Simulation summary

Q: What does HSE06 ΔSCF on r2SCAN+rVV10 geometries give for a surface Hf atom (bonded to 6 O, and to O of the adsorbate; 3.3 Å below the adsorbate-free surface's top heavy atom) beside intact adsorbed benzaldehyde on amorphous HfO2 with 6.7 OH per nm² (coverage 0.84 per nm²) (remark: its lab check passed, but had no case like this; one small patch, and a learned potential made the glass; less sure for a transition metal in a compound)?
A: The Hf 4f7/2 relative binding energy (substrate line set to zero) is 0.29 eV.